HSE06 run on CuPd3Ba8 [R-3m], Pt-for-Pd substitution, 1 out of 6 finished: density of states within about 0.4 eV of the Fermi energy = 0.650 states/eV per atom
HSE12 run on Ni2PdSi4 [R-3m], Al-for-Si substitution (9-fold site), 1 out of 16 finished: density of states within about 0.4 eV of the Fermi energy = 0.206 states/eV per atom
LDA run on Ti2TlC [P63/mmc], Si substituting for C, 1 in 8 finished: density of states within about 0.4 eV of the Fermi energy = 0.444 states/eV per atom
r²SCAN+SOC run on Pt3CaB [P-6m2], neutral N at an interstitial site, simulation box of 30 atoms finished: density of states within about 0.4 eV of the Fermi energy = 0.297 states/eV per atom
HSEsol run on B11 AgTi, Ni-for-Ag substitution, 25% Ni-doped finished: density of states within about 0.4 eV of the Fermi energy = 0.431 states/eV per atom
SOGGA run on Sc6Sn2Si [P31m], Nb substituting for Sc (12-fold site), 1 in 18 finished: density of states within about 0.4 eV of the Fermi energy = 1.260 states/eV per atom
PBEsol run on Ni2MoW [P4/mmm], Zr-for-W substitution, 1 out of 8 finished: density of states within about 0.4 eV of the Fermi energy = 0.922 states/eV per atom
rVV10 run on Sr4BiTe3 [Pm-3m], I substituting for Te, 1 in 12 finished: density of states within about 0.4 eV of the Fermi energy = 0.465 states/eV per atom